Computed values

When a Be–Fe defect pair (Be_Ga–Fe_Ga) in monoclinic gallium(III) oxide (charge 0, at a 6-fold site of Ga and a 4-fold site of Ga, C1 symmetry, local vibrational mode: the highest of 2) is calculated with HSE06 at r²SCAN's lattice (remark: its lab check passed, but had no case like this), the harmonic wavenumber is 918 cm-1. We ran DFT-PBEsol on the band of the rock of CH2 bonded to C and Si (mixed with the antisymmetric Si-O stretch of O bonded to C and Si; one mode per cell) at the reacting site after the step O-H* + Si(nPr)(OMe)3 → O-Si(nPr)(OMe)2* + MeOH on low-cristobalite SiO2(101) (single-silanol coverage: 4.9 nm⁻²) (A_cell = 1.6 nm²) (remark: such values missed their lab check in r2SCAN+rVV10; the product may have lower forms; less sure, as it couples to atoms that were held) and found that its harmonic wavenumber is 685 cm-1. We ran r²SCAN+rVV10 on the band of the W-F stretch of F bonded to W (one mode per cell) at the reacting site before the step WF5* → WF4* + F* (earlier: WF6 dissociates at its bond to F) on clean Ru(0001) (A_cell = 1.0 nm²) (remark: such values missed their lab check in r2SCAN+rVV10) and found that its harmonic wavenumber is 680 cm-1. We ran DFT (r2SCAN) on a H–H defect pair (H_i–H_i) in rhombohedral LAO (space group R-3c) (charge +2, Ci symmetry, local vibrational mode: the 3rd highest of 5, shared by the defect's H and H) and found that its harmonic wavenumber is 1153 cm-1 and its harmonic wavenumber (D in place of H at both of the defect's H) is 830 cm-1. When the band of the bend of SiH bonded to three Si (8 modes per cell) at the reacting site after the step GeCl4(g) → GeCl3* + Cl* (at two bonded surface atoms (bare Si and bare Si)) on otherwise H-covered Si(110) (1.3 nm² cell) is calculated with rev-vdW-DF2 (remark: the product may have lower forms), the harmonic wavenumber (intensity-weighted mean) is 608 cm-1. We ran rev-vdW-DF2 on the band of the bend of OH bonded to Hf and two Zr (the lower in wavenumber of 2 such; one mode per cell) at the reacting site before the step O-HfCl3* + H2O → O-HfCl2(OH)* + HCl (earlier: HfCl4 binds at O-H and loses Cl as HCl) on hydroxylated monoclinic ZrO2(-111) (bridging OH density 4.5 nm⁻²) (A_cell = 1.3 nm²) (remark: such values missed their lab check in r2SCAN+rVV10) and found that its harmonic wavenumber is 638 cm-1. We ran rev-vdW-DF2 on the band of the bend of OH bonded to In and Zr (the higher in wavenumber of 2 such; one mode per cell) at the reacting site before the step O-ZrCl3* + H2O → O-ZrCl2(OH)* + HCl (earlier: ZrCl4 binds at O-H and loses Cl as HCl) on amorphous InGaZnO4 with 6.9 OH per nm² (1.2 nm² cell) (remark: such values missed their lab check in r2SCAN+rVV10; one small patch, and a learned potential made the glass; other bonds also changed, which the equation doesn't show) and found that its harmonic wavenumber is 1186 cm-1. We ran DFT (r2SCAN) on a Be–Be defect pair (Be_Ga–Be_i) in wurtzite gallium nitride (space group P63mc) (charge +1, Cs symmetry, local vibrational mode: the 10th highest of 10, shared by the defect's Be and Be, in a phonon gap) (remark: its lab check passed, but had no case like this) and found that its harmonic wavenumber is 371 cm-1. We ran rev-vdW-DF2 on the band of the O-H stretch of weakly hydrogen-bonded OH bonded to two Hf (one mode per cell) at the reacting site after the step O-H* + SiMe3(NMe2) → O-SiMe3* + HNMe2 on amorphous HfO2 with 6.7 OH/nm² (A_cell = 1.2 nm²) (remark: such values missed their lab check in r2SCAN+rVV10; one small patch, and a learned potential made the glass; the product may have lower forms) and found that its harmonic wavenumber is 3677 cm-1. When Be on In's site next to N on P's site in zinc-blende InP (space group F-43m) (charge +2, Cs symmetry, local vibrational mode: the 2nd highest of 9 found about its light atoms) is calculated with HSE06 at r²SCAN's lattice, the harmonic wavenumber (64-site cell, one k-point) is 763 cm-1. When the band of the antisymmetric C-H stretch of CH3 bonded to C (mixed with the symmetric C-H stretch of CH2 bonded to C and Ir; 2 modes per cell) at the reacting site before the step Et* + H* → C2H6 (earlier: C2H6 dissociates at a bond to H) on clean Ir(111) (A_cell = 1.0 nm²) is calculated with r²SCAN+rVV10 (remark: such values missed their lab check in r2SCAN+rVV10), the harmonic wavenumber (intensity-weighted mean) is 3024 cm-1, the anharmonic wavenumber (Morse estimate) is 2886 cm-1 and the harmonic wavenumber with D in place of H is 2234 cm-1. When the band of the Mo-N stretch of N bonded to two C and Mo (mixed with the skeletal bend at C bonded to three C and N; the lower in wavenumber of 2 such; one mode per cell) at the reacting site after the step N-H* + Mo(NtBu)2(NMe2)2 → N-Mo(NtBu)2(NMe2)* + HNMe2 on β-Si3N4(0001) with 6.0 NH2 and 6.0 NH per nm² (1.5 nm² cell) is calculated with r²SCAN+rVV10 (remark: such values missed their lab check in r2SCAN+rVV10; the product may have lower forms; less sure, as it couples to atoms that were held), the harmonic wavenumber is 541 cm-1 and the harmonic wavenumber with D in place of H is 486 cm-1. When the band of the antisymmetric Si-C stretch of CH3 bonded to Si (mixed with the rock of CH3 bonded to Si; one mode per cell) at the reacting site after the step O-H* + SiMe3(NMe2) → O-SiMe3* + HNMe2 on hydroxylated bixbyite In2O3(111), with 3.4 bridging OH per nm² (1.8 nm² cell) is calculated with DFT-PBEsol (remark: such values missed their lab check in r2SCAN+rVV10; the product may have lower forms), the harmonic wavenumber is 663 cm-1. We ran r²SCAN+rVV10 on the band of the Ge-H stretch of GeH bonded to three Ge (one mode per cell) at the reacting site before the step Ge-H* + Hf(NEtMe)4 → Ge-NEtMe* + HfH(NEtMe)3 on H/Ge(100)-(2×1) at 1 ML coverage (one H on each dimerized Ge) (A_cell = 1.3 nm²) and found that its harmonic wavenumber is 2057 cm-1, its anharmonic wavenumber (Morse estimate) is 1976 cm-1 and its harmonic wavenumber with D in place of H is 1464 cm-1. We ran PBEsol at r²SCAN's lattice on As on Ga's site next to Si on Ga's site in zinc-blende GaAs (space group F-43m) (charge +1, Cs symmetry, local vibrational mode: the 3rd highest of 3) (remark: the cell may be too small) and found that its harmonic wavenumber (64-site cell, one k-point) is 358 cm-1. When the band of the Hf-Cl stretch of Cl bonded to Hf and W (mixed with the W-O stretch of O bonded to Hf and two W; one mode per cell) at the reacting site after the step HfCl4 → HfCl3* + Cl* on W(110), with half a layer of O in threefold hollows (2×1) (1.1 nm² cell) is calculated with DFT-PBEsol (remark: such values missed their lab check in r2SCAN+rVV10; the product may have lower forms), the harmonic wavenumber is 302 cm-1. When N on S's site next to a vacancy of W in 2H-WS2 (space group P63/mmc) (2H polytype, at the measured lattice, charge 0, Cs symmetry, local vibrational mode: the 2nd highest of 2) is calculated with DFT (r2SCAN), the harmonic wavenumber is 497 cm-1 and the harmonic wavenumber (¹⁵N in place of ¹⁴N at the defect's N) is 483 cm-1. When N on Se's site next to a vacancy of Se in 2H-WSe2 (space group P63/mmc) (2H polytype, at the measured lattice, charge -1, C1 symmetry, local vibrational mode: the 2nd highest of 4) is calculated with RPBE (remark: the ground state's spin is unsure), the harmonic wavenumber is 564 cm-1. When the band of the C-H stretch of CH3 bonded to Mo and Si (the higher in wavenumber of 2 such; 2 modes per cell) at the reacting site after the step SiMe3(NMe2) → SiMe3* + NMe2* on clean Mo(110) (A_cell = 1.1 nm²) is calculated with r²SCAN+rVV10 (remark: such values missed their lab check in r2SCAN+rVV10; the product may have lower forms), the harmonic wavenumber (intensity-weighted mean) is 3022 cm-1, the anharmonic wavenumber (Morse estimate) is 2891 cm-1 and the harmonic wavenumber with D in place of H is 2193 cm-1. We ran PBEsol at r²SCAN's lattice on a H–H defect pair (H_i–H_i) in 3C-silicon carbide (space group F-43m) (3C polytype, charge 0, Cs symmetry, local vibrational mode: the 3rd highest of 5, a bend or wag of H across its bond to Si) and found that its harmonic wavenumber is 1374 cm-1. We ran rev-vdW-DF2 on the band of the bend of CH bonded to two C and Ru (mixed with the C-C stretch of CH bonded to two C and Ru; the 3rd highest in wavenumber of 5 such; 2 modes per cell) at the reacting site after the step O-H* + RuCp2 → O-Ru(C5H5)* + CpH on hydroxylated alpha-Al2O3 (0001) carrying 15.3 × 10¹⁴ bridging OH/cm² (A_cell = 1.4 nm²) (remark: such values missed their lab check in r2SCAN+rVV10; the product may have lower forms) and found that its harmonic wavenumber (intensity-weighted mean) is 970 cm-1. We ran PBEsol at r²SCAN's lattice on a vacancy–H defect pair (V_B–H_i) in zinc blende boron nitride (charge -2, C3v symmetry, local vibrational mode: the only one, mainly a stretch of N-H) and found that its harmonic wavenumber is 2602 cm-1. When the band of the symmetric N-C stretch of CH3 bonded to N (the higher in wavenumber of 2 such; 3 modes per cell) at the reacting site after the step Hf(NMe2)4 → Hf(NMe2)3* + NMe2* on bare AlN(10-10) (0.9 nm² cell) is calculated with rev-vdW-DF2 (remark: the product may have lower forms), the harmonic wavenumber (intensity-weighted mean) is 926 cm-1. When a N–Se defect pair (N_S–Se_S) in 2H-molybdenum disulphide (2H polytype, at the measured lattice, charge 0, C1 symmetry, local vibrational mode: the 2nd highest of 4) is calculated with hybrid DFT (HSE06), the harmonic wavenumber is 566 cm-1.